{"formula": "H/Si(110) at a coverage of one H on every top-layer Si atom", "case": "etch step (*Si)(*SiH)SiF2 + HCl(g) → (*SiH)SiClF2 + *SiH (HCl breaking the Si-Si back bond; once the site has reacted with 1 HF), simulation box with 1.25 nm² in-plane area", "xc": "transition-state theory on HSE06-D3(BJ)//r2SCAN+rVV10 with a ωB97M-V cluster correction", "remark": "r2SCAN+rVV10 missed its lab check on barriers", "base-10 logarithm of the reaction rate in s⁻¹ per unoccupied site, starting from the gaseous reactant at 1 Torr and 25 °C": -28.2, "base-10 logarithm of the reaction rate in s⁻¹ per unoccupied site, starting from the gaseous reactant at 1 Torr and 250 °C": -14.9, "base-10 logarithm of the reaction rate in s⁻¹ per unoccupied site, starting from the gaseous reactant at 1 Torr and 600 °C": -7.6, "log₁₀ of the surface reaction rate constant k (s⁻¹) from the adsorbed state at 25 °C": -22.2, "log₁₀ of the surface reaction rate constant k (s⁻¹) from the adsorbed state at 250 °C": -7.6}
{"formula": "α-cristobalite SiO2(101) with 4.9 single silanols per nm²", "case": "etch step (*O)SiF3 + CHF3(g) → *OCHF2 + SiF4(g) (CHF3 breaking the last Si-O back bond; once the site has reacted with 2 HF), 1.63 nm² cell", "xc": "transition-state theory on RPBE//r2SCAN+rVV10", "remark": "r2SCAN+rVV10 missed its lab check on barriers", "base-10 logarithm of the reaction rate in s⁻¹ per unoccupied site, starting from the gaseous reactant at 1 Torr and 25 °C": -58.5, "base-10 logarithm of the reaction rate in s⁻¹ per unoccupied site, starting from the gaseous reactant at 1 Torr and 250 °C": -33.5, "base-10 logarithm of the reaction rate in s⁻¹ per unoccupied site, starting from the gaseous reactant at 1 Torr and 600 °C": -20.0}
{"formula": "H-covered Si(001)-2×1", "case": "reaction SiH3CH3(g) + H* → SiH2CH3* + H2(g) (exchange with a surface group; the two bonds swap partners) at a surface Ge atom next to Ge, 2.36 nm² cell", "xc": "transition-state theory on r2SCAN+rVV10", "remark": "not checked against measurements", "base-10 logarithm of the forward reaction rate (s⁻¹ per vacant site) for the gaseous reactant at 1 Torr and 400 °C": -10.8, "base-10 logarithm of the forward reaction rate (s⁻¹ per vacant site) for the gaseous reactant at 1 Torr and 600 °C": -7.5, "base-10 logarithm of the forward reaction rate (s⁻¹ per vacant site) for the gaseous reactant at 1 Torr and 800 °C": -5.4, "base-10 logarithm of the forward reaction rate (s⁻¹ per vacant site) for the gaseous reactant at 1 Torr and 1000 °C": -3.9, "log10 k for the surface reaction of the adsorbed reactant (k in s⁻¹, 400 °C)": -2.3}